an isolated pair of neutral S and Pb atoms, lowest electronic state found, spin-unrestricted by scalar-relativistic r2SCAN → net number of unpaired electrons at 2.2 Å 0.00
carbon adatom on titanium (0001) by r2SCAN+rVV10 (remark: not checked against measurements; the adatom is metastable, as it's lower once it enters or rearranges the surface) → adatom adsorption energy, E_ads = E(slab+atom) − E(slab) − E(atom) -8.115 eV
Zr(SH)2⁺ + SH + 2e⁻ channel in electron ionization of gas-phase Zr(SH)3 by ωB97M-V//ωB97X-D3(BJ) (remark: not checked against measurements) → thermodynamic threshold energy at 0 K 10.78 eV
α-quartz SiO2 (P3221), interstitial F, charge -1, atom: Si with 4 O at 1.65 to 1.73 Å and 1 F at 1.72 Å, 1.7 Å from the defect by DFT-r2SCAN → net Bader charge on Si in the ground state 3.26 e, Si Bader charge variation ΔQ with respect to the perfect lattice 0.03 e
diamond-cubic germanium, Na_i, most stable configuration on the diffusion path by DFT-PBEsol (remark: the same calculation in r2SCAN missed its lab check) → diagonal component of the isotropic elastic dipole tensor, P_11 = P_22 = P_33 (charge state +1, E_F at VBM, positive for lattice expansion) 7.6 eV
clean amorphous InGaZnO4, C atom (bonded to H and 2 C, and to Ga of the surface) of intact adsorbed MgCp2, surface concentration Γ = 0.86 nm⁻² by r2SCAN+rVV10 (remark: one small patch, and a learned potential made the glass; partly dissociated, with a bond stretched by over 18%; at best metastable, as a reacted form is lower) → carbon–hydrogen bond length 1.08 Å, shortest C–C bond 1.42 Å, longest C-C bond distance 1.44 Å, adsorbate–surface C–Ga bond length 2.28 Å, z − z(top heavy atom of the adsorbate-free surface) 1.1 Å
amorphous In-Ga-Zn oxide (In:Ga:Zn = 1:3:2), O atom (bonded to 2 Ga and 1 Zn; 3.20 Å from the defect) at interstitial H (charge -1; as H on metal; nearest metals Zn at 1.6 Å, Ga at 1.8 Å, Zn at 2.8 Å, Zn at 2.9 Å and Ga at 2.9 Å) by HSE06 on r2SCAN geometries (remark: such values missed their lab check; a learned potential made the glass; usually not the lowest form at this charge) → ¹⁷O NMR quadrupolar coupling parameter C_Q 5.61 MHz
gas-phase dissociative electron attachment e⁻ + Ta(OEt)3 → Ta(OEt)2 + OEt⁻ by r2SCAN-D4//ωB97X-D3(BJ) (remark: not checked against measurements; a ground state's spin is unsure) → thermodynamic threshold energy at 0 K 3.12 eV
bare alpha-Al2O3 (0001), C atom (in C2H6N; bonded to 3 H and N; one of 2 alike) of the adsorbed product of the step SiMe3(NMe2) → SiMe3* + NMe2*, surface concentration Γ = 0.73 nm⁻² by r2SCAN on r2SCAN+rVV10 geometries (remark: the product may have lower forms) → net Bader charge of the carbon atom in the ground state 0.38 e, Bader charge on C in the core-hole state, including the charge of the hole -0.75 e, adsorbate Bader electron gain in the core-hole state (overstates charge transfer) 0.09
silicon-I, Y_Si by DFT-HSE06 → Y–Si nearest-neighbour bond length for charge +1 2.70 Å, off-centre displacement of the Y atom at charge +1 1.04 Å, Y–Si nearest-neighbour bond length for charge 0 2.70 Å, off-centre displacement of the Y atom at charge 0 1.03 Å, Y–Si nearest-neighbour bond length for charge -1 2.72 Å, off-centre displacement of the Y atom at charge -1 1.03 Å
polycrystalline hcp Ru interconnect line with no liner, aspect ratio of 2, T = 295 K, totally diffuse walls, grain length matching line width by LAK + a Boltzmann-Landauer line model (remark: not checked against measurements; some of the line model's inputs missed their lab checks; the functionals differ widely on the bulk resistivity; the grain boundaries' resistance may not be converged) → resistance per unit length for a 8 nm wide trench 1720 Ω/μm, resistance per unit length for a 10 nm wide trench 965 Ω/μm, resistance per unit length for a 15 nm wide trench 346 Ω/μm, resistance per unit length for a 20 nm wide trench 172 Ω/μm, resistance per unit length for a 50 nm wide trench 20.9 Ω/μm
amorphous HfO2 film surface with an areal OH density of 6.7/nm², dimethylbis(methylcyclopentadienyl)hafnium adsorbed on a full inhibitor layer of butanethiol (bound by BuSH + OH* → C4H9S* + H2O; 3.3 per nm²), less one molecule per cell,, 1.19 nm² surface unit cell, gas-phase pressure of 10 Pa by transition-state theory on r2SCAN+rVV10 (remark: not checked against measurements; one patch of a glass that a learned potential made; with estimated vibrations) → common logarithm of the fraction of sites occupied by the intact molecule at equilibrium at 250 °C, disregarding reactions -7.0
5-layer stack of MoS2 in AbA BaB CbC BaB AbA stacking, atomic planes listed from the bottom, A/B/C for anions and a/b/c for cations by optB86b-vdW (remark: not checked against measurements) → valence band maximum with respect to the top-surface vacuum level -5.527 eV, vacuum-aligned CBM (top-side vacuum reference) -4.547 eV
the aqueous cleavage of the Si-N bond of Si(NHSiH3)2(NH2)-NHSiH3 (a cluster model of silicon nitride) by HF, 3 further explicit waters, etchant at 1 mol/L, associative path by r2SCAN-D4/SMD//B3LYP-D4 (remark: this method missed its lab check; probably overstates the barrier, as another protonated group would leave first; ωB97M-V's Si-N barriers are far below those from measured etch rates) → Gibbs free energy of activation ΔG‡ at 25 °C for the greatest climb from the reactants or any previously reached minimum 59.4 kJ/mol, base-10 logarithm of the per-bond Eyring rate in s⁻¹ at 25 °C and an etchant concentration of 1 mol L⁻¹ 2.4
the reaction MoH(EtCp)2* → MoH(EtCp)* + (EtCp)* on Mo(110) by harmonic transition-state theory on r2SCAN+rVV10//rev-vdW-DF2 (remark: the same calculation in rev-vdW-DF2 missed its lab check on barriers) → decadic logarithm of the forward rate coefficient in s⁻¹ at 200 °C 9.3, decadic logarithm of the forward rate coefficient in s⁻¹ at 300 °C 10.0, decadic logarithm of the forward rate coefficient in s⁻¹ at 400 °C 10.4, common logarithm of the rate constant of the back reaction in s⁻¹ per site, at 300 °C and unit coverages 6.8
SiCl3F* ⟶ SiCl3* + F* at the Ni-terminated (100) facet of δ-phase Ni2Si (lattice constants b < a < c) by rev-vdW-DF2 (remark: this method missed its lab check; only an estimate, as no saddle converged) → activation energy from the adsorbed reactant 1.02 eV, transition-state energy referenced to the vapour-phase reactant 0.13 eV
lone Ru adatom on the Si-alloyed Ta(110) surface, with Si in 25% of top-layer sites by r2SCAN+rVV10 (remark: not checked against measurements; the added element's arrangement is assumed) → activation barrier for atomic exchange between the adatom and the surface layer 0.741 eV
van der Waals heterostructure of monolayer WS2 on polar monolayer Ga2S3 (α-In2Se3 structure), 2×2/√3×√3 stacking, 30° rotation, mismatch taken up by the polar layer, its sixfold-coordinated side facing WS2 and its dipole pointing away by optB86b-vdW (remark: not checked against measurements) → valence band maximum with respect to the top-surface vacuum level -5.892 eV, vacuum-aligned CBM (top-side vacuum reference) -5.318 eV
GaEt3 adsorbed on bare cubic TaN(100), distorted, molecular adsorption, coverage 0.65 nm⁻² by r2SCAN+rVV10 (remark: the thin slab distorts; the surface is metastable, as it has a lower form) → shortest C-Ta bond length between adsorbate and surface 2.70 Å, shortest H-Ta bond length between adsorbate and surface 2.26 Å, shortest Ga-N bond length between adsorbate and surface 2.01 Å, largest Ga-C bond length change upon adsorption 0.108 Å, largest C-H bond length change upon adsorption 0.014 Å
antiparallel bilayer PtSe2 with AbC AcB stacking, sites labeled bottom to top, uppercase for anions, carriers induced equally by top and bottom gates, Fermi-Dirac occupations at 300 K, frozen geometry by r2SCAN+rVV10 (remark: not checked against measurements; rough if the carriers fill a light pocket) → E_F − E_VBM at a hole doping of 3×10¹³ cm⁻² 11 meV, E_F − E_VBM at a hole doping of 1×10¹³ cm⁻² 45 meV, E_F − E_VBM at a hole doping of 0.3×10¹³ cm⁻² 78 meV, Fermi energy measured from the conduction band edge at a sheet electron density of 0.3×10¹³ cm⁻² -52 meV, Fermi energy measured from the conduction band edge at a sheet electron density of 1×10¹³ cm⁻² -15 meV, Fermi energy measured from the conduction band edge at a sheet electron density of 3×10¹³ cm⁻² 29 meV
the reaction CHCNCH* → CHNC* + CH* on Ir(111) by rev-vdW-DF2 → C···C distance in the TS, breaking bond 1.89 Å, ν_imag of the transition state (magnitude, slab frozen) 556 cm⁻¹, q_Bader(ads) at the TS -0.57 e, ΔZPE‡ (forward) -0.08 eV
amorphous Si2N2O slab bearing NH2 (1.7 nm⁻²), OH (3.4 nm⁻²) and NH (3.4 nm⁻²), reaction N-H* + SiH3Cl → N-SiH3* + HCl, surface cell area 1.18 nm² by r2SCAN+rVV10 (remark: its edge-sharing tetrahedra may be unusually reactive; one patch of a glass that a learned potential made; the slab has a lower form) → product-state length of the newly formed Si–N bond 1.72 Å
a (111) superlattice of perovskite SrTiO3 and SrHfO3, 1 and 3 cation planes in turn, stress-free, space group P21/c, pseudocubic axes a ≤ b ≤ c, single domain at 0 K and fixed strain by r2SCAN+rVV10 with PBEsol's Born charges and ε∞ (remark: not checked against measurements; omits the quantum motion that keeps real SrTiO3 non-polar) → out-of-plane dielectric constant between fields of ±1 MV/cm 35.8, induced polarization P_ind (1 MV/cm, E ⊥ layers) 3.08 μC/cm2, energy storage density at 1 MV/cm perpendicular to the layers 1.54 J/cm³
Mg/Zr co-substituted wurtzite Al0.75Sc0.25N with cation-site fractions of 8.33% Mg and 8.33% Zr, no applied stress, one SQS realization with cell contents Al28Sc12Zr4Mg4N48, uniformly poled (one domain) by r2SCAN+rVV10 (remark: not checked against measurements) → piezoelectric modulus e33 2.75 C/m2, piezoelectric modulus e31 -0.76 C/m2, piezoelectric modulus e15 -0.26 C/m2, piezoelectric stress constant e31,f of a clamped thin film -2.69 C/m2